{"formula": "NiAl₃", "sg": "No. 47", "case": "ε_biax = -1.6% in the (001) plane", "xc": "vdW-DF", "remark": "without LO-TO splitting", "highest phonon wavenumber at q = 0 (without LO–TO splitting) [cm⁻¹]": 338}
{"formula": "AgCu₄Sn", "sg": "No. 216", "xc": "DFT-LDA", "remark": "without LO-TO splitting", "highest phonon wavenumber at q = 0 (without LO–TO splitting) [cm⁻¹]": 344}
{"formula": "Pb₃F₄Br₂", "sg": "No. 164", "xc": "SevenNet-l3i5 (machine-learned potential)", "remark": "without LO-TO splitting", "highest phonon wavenumber at q = 0 (without LO–TO splitting) [cm⁻¹]": 273}
{"formula": "Mo4CuPt2Ni", "sg": "Amm2", "xc": "MACE-MPA-0 (machine-learned potential)", "remark": "without LO-TO splitting", "highest phonon wavenumber at q = 0 (without LO–TO splitting) [cm⁻¹]": 212}
{"formula": "Ta3ZnN", "sg": "Cmcm", "xc": "DFT (PBEsol)", "remark": "without LO-TO splitting", "highest phonon wavenumber at q = 0 (without LO–TO splitting) [cm⁻¹]": 638}
{"formula": "Mn₈Al", "sg": "No. 139", "xc": "PET-OMat-S (machine-learned potential)", "remark": "without LO-TO splitting", "highest phonon wavenumber at q = 0 (without LO–TO splitting) [cm⁻¹]": 366}
{"formula": "TiReS₃Se", "sg": "No. 160", "xc": "rVV10", "remark": "without LO-TO splitting", "highest phonon wavenumber at q = 0 (without LO–TO splitting) [cm⁻¹]": 383}
{"formula": "Pt₅Au₃", "sg": "No. 166", "xc": "EAM (force field)", "remark": "without LO-TO splitting", "highest phonon wavenumber at q = 0 (without LO–TO splitting) [cm⁻¹]": 157}